First-principles data

At the r²SCAN level, the CrSi2-type HfSn2 (10-10) surface shows a specific surface energy of 1.20 J m⁻². According to r2SCAN+U, monoclinic Na2MnSiO4 (sodium manganese silicate) (Pc) has a mass per unit volume of 3.06 g/cm³ and a decomposition energy (negative if stable) of -14 meV atom⁻¹. At the r2SCANh level, monoclinic Mg1 O6 Sr2 Te1 (C2/m) shows a magnetic moment per atom of 0.00 μ_B/atom. At the r²SCAN level, orthorhombic S3 Ti1 V2 (Pnma) (nonmagnetic calculation) shows a formation energy of -1.23 eV per atom.